CsF$_{6}$PdZn (Imma) by r2SCAN shifted to the HSE06 gap => long-wavelength refractive index 1.72, ε$_{inf}$ 2.95, index of refraction at 589 nm 1.81, birefringence in the long-wavelength limit 0.184, Δn at 589 nm 0.328, direct optical absorption onset E$_{onset}$ at 1 μm⁻¹ 2.75 eV
CdMnInCl5 (C2/c) by r2SCAN+U+rVV10 shifted to the HSE06 gap => long-wavelength refractive index 1.89, ε$_{inf}$ 3.56, index of refraction at 589 nm 1.94, birefringence in the long-wavelength limit 0.026, Δn at 589 nm 0.028, Abbe number (ν$_{d}$) 23
C$_{10}$H$_{8}$CdCl$_{2}$N$_{2}$ (C2/c) by r2SCAN+rVV10 shifted to the HSE06 gap => long-wavelength refractive index 1.86, ε$_{inf}$ 3.47, index of refraction at 589 nm 1.93, birefringence in the long-wavelength limit 0.435, Δn at 589 nm 0.519, Abbe number (ν$_{d}$) 16
YAcWO6 (P312) by r2SCAN shifted to the HSE06 gap => long-wavelength refractive index 2.02, ε$_{inf}$ 4.08, index of refraction at 589 nm 2.07, birefringence in the long-wavelength limit 0.056, Δn at 589 nm 0.060, Abbe number (ν$_{d}$) 28
CaCoO$_{8}$Se$_{2}$ (R-3) by r2SCAN+U shifted to the HSE06 gap => long-wavelength refractive index 1.86, ε$_{inf}$ 3.46, index of refraction at 589 nm 1.89, birefringence in the long-wavelength limit 0.053, Δn at 589 nm 0.058, Abbe number (ν$_{d}$) 40
AcK$_{4}$Np$_{3}$O$_{12}$ (Im-3m) by r2SCAN shifted to the HSE06 gap => long-wavelength refractive index 1.99, ε$_{inf}$ 3.96, index of refraction at 589 nm 2.07, Abbe number (ν$_{d}$) 13, direct optical absorption onset E$_{onset}$ at 1 μm⁻¹ 2.93 eV, calculated E$_{onset}$ − E$_{g}$ 0.16 eV
Sc(SeO3)Br (Pnma) by r2SCAN shifted to the HSE06 gap => long-wavelength refractive index 1.97, ε$_{inf}$ 3.89, index of refraction at 589 nm 2.02, birefringence in the long-wavelength limit 0.091, Δn at 589 nm 0.100, Abbe number (ν$_{d}$) 27
Cl$_{6}$Fr$_{2}$LaTl (Fm-3m) by r2SCAN+rVV10 shifted to the HSE06 gap => long-wavelength refractive index 1.72, ε$_{inf}$ 2.96, index of refraction at 589 nm 1.75, Abbe number (ν$_{d}$) 32, direct optical absorption onset E$_{onset}$ at 1 μm⁻¹ 5.05 eV, calculated E$_{onset}$ − E$_{g}$ 0.40 eV
Ba$_{2}$HO$_{10}$Ru$_{3}$ (P2$_{1}$2$_{1}$2$_{1}$) by r2SCAN shifted to the HSE06 gap => long-wavelength refractive index 2.63, ε$_{inf}$ 6.90, index of refraction at 589 nm 3.68, birefringence in the long-wavelength limit 0.481, Δn at 589 nm 1.316, direct optical absorption onset E$_{onset}$ at 1 μm⁻¹ 1.79 eV
C$_{21}$H$_{13}$NOS$_{2}$ (P-1) by r2SCAN+rVV10 shifted to the HSE06 gap => long-wavelength refractive index 2.04, ε$_{inf}$ 4.14, index of refraction at 589 nm 2.32, birefringence in the long-wavelength limit 0.630, Δn at 589 nm 0.981, direct optical absorption onset E$_{onset}$ at 1 μm⁻¹ 2.36 eV
BiCa$_{2}$NdO$_{6}$ (R3) by r2SCAN shifted to the HSE06 gap => long-wavelength refractive index 2.00, ε$_{inf}$ 3.98, index of refraction at 589 nm 2.06, birefringence in the long-wavelength limit 0.044, Δn at 589 nm 0.048, Abbe number (ν$_{d}$) 19
K$_{5}$O$_{6}$Pu (C2/m) by r2SCAN shifted to the HSE06 gap => long-wavelength refractive index 1.86, ε$_{inf}$ 3.46, index of refraction at 589 nm 1.93, birefringence in the long-wavelength limit 0.017, Δn at 589 nm 0.023, Abbe number (ν$_{d}$) 14